body-centered tetragonal In(101) deposited on orthorhombic RbO(011) was studied in r2SCAN+rVV10 (remark: this method failed a lab check: work of separation), where its work of separation equals 0.326 J/m^2.

Within r2SCAN+rVV10, F-43m ZnTe(110) on P2/c ScTaO4(110) is found to have a work of separation of 0.366 J/m^2, a minimum interfacial distance of 1.97 Å and an interfacial dipole of 0.654 eV.

Within r2SCAN+rVV10, fcc Pt(111) deposited on monoclinic MgWO4(110), coincidence cell 3 (remark: this method failed a lab check: work of separation) is found to have a work of separation of 0.829 J/m^2.

Within r2SCAN+rVV10, bcc Mo(110) deposited on orthorhombic ScGe2(010) is found to have a work of separation of 4.50 J/m^2, a minimum interfacial distance of 2.53 Å and a V_CPD of -0.533 eV.

Within r2SCAN+rVV10, trigonal ZrSe2(0001) deposited on hexagonal perovskite Ba5Nb4O15(0001) is found to have a work of separation of 0.314 J/m^2, a minimum interfacial distance of 3.36 Å and an interfacial dipole of 0.417 eV.

Within r2SCAN+rVV10, Fm-3m SrSe(100) on F-43m AlSb(100) is found to have a work of separation of 0.715 J/m^2, a minimum interfacial distance of 2.53 Å and an interfacial dipole of -2.11 eV.

Within r2SCAN+rVV10, P21/c GeS2(001) on P42/mnm SnO2(110) is found to have a work of separation of 0.295 J/m^2, a minimum interfacial distance of 2.69 Å and an interfacial dipole of -0.433 eV.

Within r2SCAN+rVV10, monoclinic NbAs2(001) deposited on TiSi2(001) (Fddd), coincidence cell 2 is found to have a work of separation of 3.34 J/m^2, a minimum interfacial distance of 2.55 Å and a V_CPD of 0.405 eV.